sapphire (aluminium oxide), complex of F at the O position and an O vacancy (FO–VO), charge 0, spin 1/2, about C1 symmetry, nucleus: Al with 3 O at 1.87 to 2.05 Å, with the most spin by PBEsol on HSE06 geometries (remark: the isotropic part lacks core polarization) -> isotropic ²⁷Al hyperfine coupling a 111 MHz, axial ²⁷Al hyperfine coupling b (A∥ = a + 2b) 31.8 MHz
w-aluminum nitride, antisite Al on the N sublattice (AlN), charge -1, spin 1/2, about Cs symmetry, nucleus: Al with 4 Al at 2.25 to 2.27 Å, part of the defect and with the most spin by PBEsol on HSE06 geometries (remark: the isotropic part lacks core polarization) -> isotropic ²⁷Al hyperfine coupling a 25.0 MHz, axial ²⁷Al hyperfine coupling b (A∥ = a + 2b) 57.2 MHz